DFT results

Within r2SCAN, S substituting for O (site 2 of 3) in Sr2ScNbO6 (P21/c) (1 in 24) (remark: doubtful: the cell may not be fully relaxed) is found to have a lattice parameter a of 5.796 angstrom, a b of 5.791 angstrom, a lattice parameter c of 9.918 angstrom, a ⟨d_NN⟩ (dopant site, 2-fold coordination) of 2.359 angstrom and an atomic volume change ΔΩ/Ω_0 of 2.981 %.

Aluminum replacing silicon (Al(Si)) in Hf2ScSi2 (P4/mbm) (1 out of 12) was studied in r2SCAN, where its lattice parameter a equals 7.079 angstrom, its lattice parameter c equals 3.660 angstrom, its ⟨d_NN⟩ (dopant site, 9-fold coordination) equals 2.795 angstrom and its atomic volume change ΔΩ/Ω_0 equals 0.623 %.